{"formula": "Ga8CuCoRh6", "sg": "I4/mmm", "xc": "BEEF-vdW", "remark": "doubtful: it includes the strain energy of another functional's geometry", "E_mix (ref. Rh3CoGa4 and Rh3CuGa4, both P4/mmm) [meV/atom]": 10.55}